DFT results

Crystal, System, Method, Remark, Nuclear quadrupole coupling constant C_Q of ⁷¹Ga [MHz], Asymmetry parameter η of the electric field gradient tensor
amorphous InGaZnO4 of low density (5.53 g/cm³), "Ga atom (bonded to 4 O; 2.92 Å from the defect) at interstitial H (charge +1; as a hydroxyl; nearest metals Zn at 2.4 Å, In at 2.6 Å, In at 2.7 Å, Ga at 2.9 Å and In at 3.4 Å)", r2SCAN, such values missed their lab check; a learned potential made the glass; includes a lasting rearrangement of the glass, -12.3, 0.81